Calculated properties

| Formula | Space group | Case | Method | Ionization energy [eV] | measured |
|---|---|---|---|---|---|
| hatchite (TlAgPbAs2S5) | - | (111)-oriented surface | r²SCAN | 5.34 | - |
| CaBi2Se4 | R-3m, no. 166 | (0001)-oriented surface | r²SCAN | 6.31 | - |
| SnIBr | Pnma, no. 62 | (101)-oriented surface | r2SCAN+rVV10 | 6.23 | - |
| calcite CaCO3 | R-3c, no. 167 | (10-14)-oriented surface | r²SCAN | 6.18 | - |
| beta-Ga2Se3 | - | (010)-oriented surface | r²SCAN | 5.67 | - |
| Na3Fe5O9 | C2/c, no. 15 | (010)-oriented surface | r2SCAN+rVV10 | 4.86 | - |
| HgTa2O6 | Pbcn | (010) surface | r2SCAN+rVV10 | 8.35 | - |
| CaSO4 | I4_1/amd, no. 141 | (100)-oriented surface | r²SCAN | 7.66 | - |
| ZrMoO4 | P2/c, no. 13 | (11-1)-oriented surface | r2SCAN+U+rVV10 | 5.10 | - |
| BaZnP2O7 | P-1, no. 2 | (010)-oriented surface | r2SCAN+rVV10 | 6.83 | - |
| Na3Sr2SbO6 | C2/m | (131) surface | r²SCAN | 4.06 | - |
| Ga2TeS2 | I4_1md, no. 109 | (110)-oriented surface | r2SCAN+rVV10 | 5.72 | - |
| hexagonal ZnS | - | (11-20)-oriented surface | r²SCAN | 6.38 | ZnS (phase not stated): ionisation energy = 7.5 eV |
| AgSbP2Te6 | R-3, no. 148 | (0001)-oriented surface | r2SCAN+rVV10 | 5.26 | - |
| LuWO4 | P2/c, no. 13 | (11-1)-oriented surface | r²SCAN | 4.15 | - |
| PbNi4O8 | P-1, no. 2 | (001)-oriented surface | r²SCAN | 4.64 | - |
| Sr3Ir2O7 | P2/c, no. 13 | (100)-oriented surface | r2SCAN+rVV10 | 2.17 | - |
| Mg4Mo2O9 | P-3c1, no. 165 | (0001)-oriented surface | r²SCAN | 3.80 | - |
| Ca2YSbO6 | R-3, no. 148 | (11-20)-oriented surface | r²SCAN | 5.87 | - |
| gamma-Fe2WO6 | - | (010)-oriented surface | r2SCAN+U+rVV10 | 6.40 | - |
| AuAlSe2 | P4_2/m, no. 84 | (100)-oriented surface | r2SCAN+rVV10 | 6.10 | - |
| SrIBr | Pnma, no. 62 | (011)-oriented surface | r2SCAN+rVV10 | 6.69 | - |
| BaSb2O(BO3)2 | P63/m | (0001) surface | r2SCAN+rVV10 | 5.61 | - |
| SrSeO3 | P2_1/m, no. 11 | (001)-oriented surface | r²SCAN | 5.87 | - |
| CaGa2S4 | P2_1/c, no. 14 | (120)-oriented surface | r²SCAN | 5.75 | - |
| corundum-type Mg4Ta2O9 | P-3c1 | (0001) surface | r²SCAN | 5.65 | - |
| CdIn2GeN4 | Pmn21 | (110) surface | r2SCAN+rVV10 | 5.32 | - |
| LaScSe3 | Pnma, no. 62 | (100)-oriented surface | r²SCAN | 5.68 | - |
| Ca3TeO6 | P21/c | (10-2) surface | r²SCAN | 4.93 | - |
| β-FeSe | P4/nmm, no. 129 | (001)-oriented surface | r2SCAN+rVV10 | 4.95 | - |
| AgCd2GaS4 | I-42m, no. 121 | (102)-oriented surface | r2SCAN+rVV10 | 5.95 | - |
| Y2OS2 | P21/c | (10-2) surface | r²SCAN | 5.87 | - |